CH₃C(C)CH* + O* → CH₃C(C)C* + OH* on Ru(0001) by r2SCAN+rVV10//rev-vdW-DF2 (remark: not checked against measurements) → energy change of the surface reaction, each species adsorbed on its own 0.85 eV
wurtzite CoO(0001) with 5.7 bridging OH per nm² (a model of native cobalt oxide), reaction HfCl4 → HfCl3* + Cl* at a full inhibitor layer of aniline (bound by aniline + OH* → C6H6N* + H2O; 3.6 per nm²), 1.40 nm² cell by rev-vdW-DF2//r2SCAN+rVV10 (remark: not checked against measurements; other bonds change too; this method nearly closes the oxide's gap) → reaction energy before product desorption, relative to the separated reactants -2.69 eV
the reaction CH3OH* → CH2OH* + H* on Ir(111) by RPBE//rev-vdW-DF2 (remark: not checked against measurements) → energy change of the surface reaction, each species adsorbed on its own -0.01 eV
amorphous WO3 with 4.1 OH per nm² (a model of tungsten's native oxide), reaction O-H* + Ru(EtCp)2 → O-Ru(EtCp)* + EtCpH (Ru(EtCp)2 = bis(ethylcyclopentadienyl)ruthenium) at a full inhibitor layer of acetic acid (bound by AcOH + OH* → C2H3O2* + H2O; 3.4 per nm²), less one molecule per cell,, 1.46 nm² cell by HSE06-D3(BJ)//r2SCAN+rVV10 (remark: not checked against measurements; one patch of a glass that a learned potential made; the separated products may be too high) → net reaction energy with reactants and products at infinite separation 1.30 eV
CNH₂* → CNH* + H* on Co/Si-terminated CoSi(100) by r2SCAN+rVV10//rev-vdW-DF2 (remark: not checked against measurements; the slab's lower magnetic state isn't used) → energy change of the surface reaction, each species adsorbed on its own -0.18 eV
cleavage of nitrogen from surface-bound CH₃N, with CH₃ and N both staying adsorbed, on Mo₃Si(110) terminated by silicon by rev-vdW-DF2 (remark: not checked against measurements) → energy change of the surface reaction, each species adsorbed on its own 0.27 eV
Al(CH₂CHCH₂)(CH₃)(a) → Al(CH₂CHCH₂)(a) + CH₃(a), IrAl(110), Al/Ir termination by rev-vdW-DF2 (remark: this method puts whole depositions too far uphill) → energy change of the surface reaction, each species adsorbed on its own 0.45 eV
AlHCl* → AlCl* + H* on Al/Co-terminated CoAl(110) by RPBE//rev-vdW-DF2 (remark: this method puts whole depositions too far uphill) → energy change of the surface reaction, each species adsorbed on its own -0.15 eV
SiH₂F₂* dissociation to SiH₂F* + F* on Si-terminated PtSi(011) (cell axes ordered b < a < c) by r2SCAN+rVV10//rev-vdW-DF2 (remark: not checked against measurements) → energy change of the surface reaction, each species adsorbed on its own -1.33 eV
CH₃CHCH₂N(CH₃)CH₃* fragmentation step giving CH₃CHCH₂* + N(CH₃)₂* on a θ-CuAl₂(001) slab terminated by Al by optB88-vdW//rev-vdW-DF2 (remark: not checked against measurements) → energy change of the surface reaction, each species adsorbed on its own -0.35 eV
the reaction CoCl* → Co* + Cl* on Si-terminated CoSi2(111) precovered with 2.7 Co per nm², 1.12 nm² cell by optB88-vdW//rev-vdW-DF2 (remark: this method puts whole depositions too far uphill; the program warned about an electronic state) → energy change of the surface reaction, each species adsorbed on its own 0.03 eV
SiCl₂CH₃* dissociation to CH₃* + SiCl₂* on TaSi₂(101̄2)-Si by RPBE//rev-vdW-DF2 (remark: not checked against measurements) → energy change of the surface reaction, each species adsorbed on its own 0.15 eV
AlI* + H* → Al* + HI* on the Mo(111) surface by optB88-vdW//rev-vdW-DF2 (remark: this method puts whole depositions too far uphill) → energy change of the surface reaction, each species adsorbed on its own 1.80 eV
bare W(110), reaction HfCpCl3 → Hf(C5H5)Cl2* + Cl* (HfCpCl3 = trichloro(cyclopentadienyl)hafnium) at a full inhibitor layer of acetic acid (bound by AcOH → C2H3O2* + ½ H2; 7.4 per nm²), less one molecule per cell,, 1.48 nm² cell by optB88-vdW//r2SCAN+rVV10 (remark: not checked against measurements; a product has no bond to the surface, and might desorb; the inhibitors move aside, over an unknown barrier) → reaction energy before product desorption, relative to the separated reactants 1.26 eV
a-Si₃N₄ with 4.3 NH₂/nm² and 4.3 NH/nm², reaction N-H* + HfCl4 → N-HfCl3* + HCl at a full inhibitor layer of 1,2-ethanedithiol (bound by ethanedithiol + NH2* → C2H5S2* + NH3; 3.4 per nm²), 1.16 nm² cell by HSE06-D3(BJ)//r2SCAN+rVV10 (remark: not checked against measurements; its edge-sharing tetrahedra may be unusually reactive; one patch of a glass that a learned potential made; the reference layer relaxed to a lower form; the slab has a lower form) → net reaction energy with reactants and products at infinite separation 0.09 eV
reaction W((CH3)3CN)(N(CH3)2)* → W((CH3)3CN)* + N(CH3)2* on Si-terminated tetragonal WSi2(112) by r2SCAN+rVV10//rev-vdW-DF2 (remark: this method puts whole depositions too far uphill) → energy change of the surface reaction, each species adsorbed on its own 0.01 eV